Computed values

Y$_6$Ge$_2$BiTe$_3$ in C2/m, neutral Bi on the Te site (site 1 of 2), 36-atom simulation cell, with respect to the elemental phases / HSE06 (remark: doubtful: it includes the strain energy of another functional's geometry) / defect formation energy: 1.10 eV
SbSe$_2$ in R$\bar{3}$m, 2D sheet, 2-layer stack / r²SCAN+rVV10 (remark: doubtful: the result may have an error that comes from the set-up or the analysis) / work function: 5.46 eV
Y$_2$ZrIr$_3$ (10$\bar{1}$0) in P6$_3$/mmc, 4.9 Å slab / LDA / density of states within about 0.2 eV of the Fermi level: 1.052 states/eV per atom
TiIrAl$_5$ in P4/mmm, substitutional Ag impurity at the Ir site, substitution level 1/4 / r²SCAN+SOC (remark: doubtful) / substitution energy: 3.28 eV